PBEsol (partly with r2SCAN force constants) + T-matrix and Boltzmann transport predicts that F on As's site in zinc-blende GaAs (space group F-43m) (charge +2, F relaxed off the site, no free-carrier scattering, 1e20 defects/cm³) (remark: the same calculation in r2SCAN missed its lab check on dopants that give free carriers) has a lattice thermal conductivity κL at room temperature in the mass-only approximation for defect scattering of 31.9 W/m·K.
LDA gives wurtzite Al0.75Sc0.25N with Ge on 6.25% of the cation sites and compensating vacancies on 2.08% of the cation sites (stress-free, one quasi-random Al32Sc12Ge3N48 cell) (remark: the same calculation in r2SCAN+rVV10 missed its lab check) an ion-clamped dielectric constant perpendicular to c of 5.23 and a high-frequency dielectric constant parallel to the c axis of 5.49.
rev-vdW-DF2//r2SCAN+rVV10 predicts that the ligand transfer F* + SiCl4 → Cl* + SiFCl3, which hands Cl to a top Al atom (originally bonded to 5 F) on α-AlF3(01-12), 5c site (1.92 nm² supercell) (remark: r2SCAN+rVV10 missed its lab check on barriers; this method's largest rise lies between other states) has an activation energy from the adsorbed state of 0.29 eV, a transition-state energy relative to the separated reactants of -0.22 eV and a reverse barrier height referenced to the adsorbed products of 0.09 eV.
r2SCAN predicts that a free-standing 1.68 nm diameter [100] nanowire of Ir (space group Fm-3m) (60 atoms per repeat) has a N(EF) of 0.826 states/(eV atom).